DFT results

Q: What does DFT-r2SCAN give for RhGa [P213]?
A: The interband ε_2 at 3 eV is 14 and the interband ε_2 at 5 eV is 6.8.

Q: What does DFT-r2SCAN give for dicobalt phosphide (Co2P) [Pm] (remark: metallic, and in good metals electrons carry most of the heat)?
A: The bulk modulus divided by modulus of rigidity is 2.21, the longitudinal wave velocity is 6.79 km/s, the transverse wave speed c_T is 3.61 km/s, the Debye-averaged speed of sound is 4.03 km/s, the Debye temperature is 547 K and the minimum phonon thermal conductivity is 1.6 W/m·K.

Q: What does GW (G0W0@HSE06) give for pyrite-type osmium(IV) sulfide [Pa-3]?
A: The calculated bandgap energy is 0.72 eV.
As measured, it has an optical gap of 2.0 eV (300 K, direct).

Task: estimate the DFT-r2SCAN result for Ba4LuIr3O12 [R-3m].
Answer: Ba 5d PDOS at E_F (states/eV/Ba atom) 0.066, Lu 5d PDOS at E_F (states/eV/Lu atom) 0.042, Lu 4f PDOS at E_F (states/eV/Lu atom) 0.041, Ir 5d PDOS at E_F (states/eV/Ir atom) 1.24 and O 2p PDOS at E_F (states/eV/O atom) 0.26

Task: estimate the DFT-r2SCAN result for La6Al3S14 [P3].
Answer: cell volume per atom 23.5 Å^3/atom

Q: What does DFT-r2SCAN give for Ni2Se3 [P-31c]?
A: The cell volume per atom is 17.6 Å^3/atom.

Q: What does DFT-r2SCAN give for Y3Ir5B2 [P4/mbm]?
A: The DOS at E_F is 0.23 per eV per atom.

Task: estimate the DFT-r2SCAN result for polar lithium osmate.
Answer: highest spin moment in any atom-centred sphere 1.03 Bohr magnetons, average spin splitting within 1 eV below the valence band maximum 0.054 eV, average spin splitting in the lowest 1 eV of unoccupied states 0.060 eV and ΔE (lowest non-altermagnetic order minus lowest altermagnetic order) 115 meV per magnetic atom

Q: What does DFT-r2SCAN give for Sc4Ni2RuGa [R-3m]?
A: The absorption cross section per particle volume (C_abs/V) for a small sphere immersed in water, 400 to 700 nm is 15 μm²/μm³ and the absorption cross section per particle volume (C_abs/V) for a small sphere immersed in water, 700 to 1350 nm is 9.4 μm²/μm³.

Q: What does r²SCAN+rVV10 give for KLiNpBr5 [C2/c]?
A: The magnetic moment on the neptunium atom is 3.76 Bohr magnetons.

Task: estimate the DFT-r2SCAN result for CrCuGa2 [P4/mmm].
Answer: ω_p 4.25 eV, √⟨v_F²⟩ 5.37 ×10⁵ m/s, λ × ρ_0 15.8 ×10⁻¹⁶ Ω m², minimum plasma frequency 4.06 eV, max. plasma freq. 4.34 eV and resistivity × MFP along the best axis 15.2 ×10⁻¹⁶ Ω m²

Q: What does r²SCAN shifted to the HSE06 gap give for ZrSb4O12 [I4/mmm]?
A: The threshold energy for direct absorption of 1 per micrometer is 3.50 eV, the calculated offset of the absorption onset above the band gap is 0.50 eV, the threshold energy for direct absorption of 10 per micrometer is 3.97 eV, the direct absorption coefficient at 589 nm is 0.00 per μm and the limiting efficiency of a 0.5-micrometre-thick solar cell based on the direct absorption spectrum is 1.3 %.

Task: estimate the r²SCAN+rVV10 result for Y6Sn2SbTe3 [C2/m].
Answer: bulk modulus B_0 61 GPa

Task: estimate the DFT-r2SCAN result for Ag2ZrF6 [P21/c].
Answer: hull distance 80 meV/atom, crystal binding energy relative to isolated atoms 4.57 eV per atom and crystallographic density D_x 4.59 g/cc

Q: What does r²SCAN+rVV10 give for Zr3Sn2Se8 [C2/m]?
A: The second-order elastic constant C11 is 67.4 GPa, the second-order elastic constant C12 is 15.6 GPa, the second-order elastic constant C13 is 29.2 GPa, the second-order elastic constant C22 is 72.5 GPa, the second-order elastic constant C23 is 32.3 GPa and the second-order elastic constant C33 is 78.4 GPa.

Q: What does DFT-r2SCAN give for Sr2Cu9Al [Cmmm]?
A: The mean Sr Bader volume is 17.5 Å³, the mean Cu Bader volume is 16.1 Å³ and the mean Al Bader volume is 12.1 Å³.